perfect crystal of hcp Ru, stretched perpendicular to the (30-31) plane at 0 K, zero lateral and shear strain, smallest unit cell, which cannot slip, positive values tensile
functional: PBEsol
normal stress at 18% elongation: 51.6 GPa
normal stress at 21% elongation: 51.8 GPa
normal stress at 21.75% elongation: 51.6 GPa
normal stress at 22.5% elongation: 51.4 GPa
normal stress at 24% elongation: 50.6 GPa
normal stress at 27% elongation: 48.2 GPa

Σ7 (321)[-111] symmetric tilt grain boundary in fcc Cu, 0 K tensile test along the boundary normal without Poisson contraction, 50-site bicrystal, smallest width 4.4 Å, boundary separation 12 Å, cutoff energy 450 eV, strain referenced to the pristine bicrystal length, tensile positive
functional: RPBE
normal stress at 0% elongation: -0.4 GPa
normal stress at 3% elongation: 3.9 GPa
normal stress at 6% elongation: 7.2 GPa
normal stress at 9% elongation: 9.8 GPa
normal stress at 12% elongation: 11.5 GPa
normal stress at 15% elongation: 12.2 GPa